Calculations on a Cl atom (in AlCl2; bonded to Al, and to Ti of the surface; one of 2 alike) of the adsorbed product of the step AlCl3 → AlCl2* + Cl* on bare TiN(100) surface (0.86 nm⁻² coverage) with r2SCAN ΔSCF on r2SCAN+rVV10 geometries (remark: its lab check passed, but had no case like this; the product may have lower forms) yield a core-level Cl 2p3/2 binding energy (from the Fermi level, calibrated to one measured line) of 199.53 eV.
With r2SCAN ΔSCF on r2SCAN+rVV10 geometries, we obtain for a Cl atom (in Cl3Zr; bonded to Zr; accepting an H bond from O; one of 3 alike) of the adsorbed product of the step O-H* + ZrCl4 → O-ZrCl3* + HCl on hydroxylated wurtzite ZnO(10-10) with 3.0 terminal OH, 3.0 bridging OH and 3.0 H2O per nm² (0.75 nm⁻² coverage) (remark: its lab check passed, but had no case like this; the product may have lower forms) a core-level Cl 2p3/2 binding energy (from the vacuum level of the adsorbate-free surface, calibrated to one measured line) of 203.01 eV.
Calculations on a Cl atom (in Cl3Nb; bonded to Nb; accepting an H bond from O; Cl-Nb 2.34 Å; one of 2 alike) of the adsorbed product of the step O-H* + O-NbCl4* → (O)2NbCl3* + HCl (earlier: NbCl5 binds at O-H and loses Cl as HCl) on SiO2 (amorphous, 4.1 surface OH per nm²) (0.69 nm⁻² coverage) with PBEsol ΔSCF on r2SCAN+rVV10 geometries (remark: its lab check passed, but had no case like this; one small patch, and a learned potential made the glass; the surface is metastable, as it has a lower form; the product may have lower forms) yield a core-level Cl 2p3/2 binding energy (from the vacuum level of the adsorbate-free surface, calibrated to one measured line) of 205.27 eV.
Calculations on a Cl atom (bonded to Si of the surface) of reacted ClF3 (split into Cl (on Si) and 3 × F (on Si)) on fluorine-passivated Si(100)-2×1 surface with a single F on every dimer atom (0.85 nm⁻² coverage) with r2SCAN ΔSCF on r2SCAN+rVV10 geometries (remark: other products may be lower) yield a core-level Cl 2p3/2 binding energy (from the vacuum level of the adsorbate-free surface, calibrated to one measured line) of 205.74 eV.
Calculations on a Cl atom (in ClSi; bonded to Si) of reacted SiCl4 (split into ClSi (on Ta) and 3 × Cl (on Ta)) on bare Ta(110) (coverage 0.81 per nm²) with r2SCAN ΔSCF on r2SCAN+rVV10 geometries (remark: its lab check passed, but had no case like this; other products may be lower) yield a core-level Cl 2p3/2 binding energy (from the Fermi level, calibrated to one measured line) of 198.88 eV.
Calculations on a Cl atom (in Cl2P; bonded to P, and to Zr of the surface; one of 2 alike) of reacted PCl3 (split into Cl2P (on O and Zr) and Cl (on Zr)) on pristine monoclinic ZrO2(-111) (0.75 nm⁻² coverage) with HSE06 ΔSCF on r2SCAN+rVV10 geometries (remark: its lab check passed, but had no case like this; other products may be lower) yield a core-level Cl 2p3/2 binding energy (from the vacuum level of the adsorbate-free surface, calibrated to one measured line) of 204.73 eV.
Calculations on a Cl atom (bonded to Al; one of 2 alike) of intact adsorbed AlCl3 on uncovered (100) face of Si0.5Ge0.5, reconstructed into asymmetric dimers with primitive (2×2) periodicity (0.82 nm⁻² coverage) with HSE06 ΔSCF on r2SCAN+rVV10 geometries (remark: its lab check passed, but had no case like this; one random arrangement of the alloy) yield a core-level Cl 2p3/2 binding energy (from the vacuum level of the adsorbate-free surface, calibrated to one measured line) of 203.85 eV.
With RPBE ΔSCF on r2SCAN+rVV10 geometries, we obtain for a Cl atom (bonded to Al of the surface) of the adsorbed product of the step TaCl5 → TaCl4* + Cl* on clean (111) surface of aluminum (0.91 nm⁻² coverage) (remark: its lab check passed, but had no case like this; the product may have lower forms) a core-level Cl 2p3/2 binding energy (from the Fermi level, calibrated to one measured line) of 198.08 eV.
Calculations on a Cl atom (bonded to W, and to Ir of the surface; Cl-W 2.78 Å, Cl-surface Ir 2.38 Å) of intact adsorbed WOCl4 on bare Ir(111) (coverage 0.98 per nm²) with RPBE ΔSCF on r2SCAN+rVV10 geometries (remark: its lab check passed, but had no case like this; partly dissociated, with a bond stretched by over 18%; at best metastable, as a reacted form is lower) yield a core-level Cl 2p3/2 binding energy (from the Fermi level, calibrated to one measured line) of 197.79 eV.
With HSE06 ΔSCF on r2SCAN+rVV10 geometries, we obtain for a Cl atom (bonded to Si, and to Hf of the surface; accepting an H bond from O) of intact adsorbed SiMe3Cl on hydroxyl-covered m-HfO2(-111) with terminal OH at 2.3/nm², bridging OH at 2.3/nm² and H2O at 2.3/nm² (0.76 nm⁻² coverage) (remark: its lab check passed, but had no case like this) a core-level Cl 2p3/2 binding energy (from the vacuum level of the adsorbate-free surface, calibrated to one measured line) of 204.98 eV.
Calculations on a Cl atom (in Cl2HSi; bonded to Si; Cl-Si 2.02 Å) of reacted SiHCl3 (split into Cl2HSi (on O) and Cl (on In)) on C-type (bixbyite) In2O3(111) without adsorbates (0.56 nm⁻² coverage) with HSE06 ΔSCF on r2SCAN+rVV10 geometries (remark: its lab check passed, but had no case like this; other products may be lower) yield a core-level Cl 2p3/2 binding energy (from the vacuum level of the adsorbate-free surface, calibrated to one measured line) of 205.66 eV.
Calculations on a Cl atom (bonded to Hf, and to Si of the surface; one of 2 alike) of intact adsorbed HfCl4 on bare β-Si3N4(10-10) (coverage 0.76 per nm²) with HSE06 ΔSCF on r2SCAN+rVV10 geometries (remark: its lab check passed, but had no case like this; partly dissociated, with a bond stretched by over 18%; at best metastable, as a reacted form is lower) yield a core-level Cl 2p3/2 binding energy (from the vacuum level of the adsorbate-free surface, calibrated to one measured line) of 206.24 eV.